Zr3Te(110) (I-4) on Ta(110) (Im-3m) by r²SCAN+rVV10 -> work of separation 3.97 J/m², shortest distance across 2.74 Å, contact potential -1.41 eV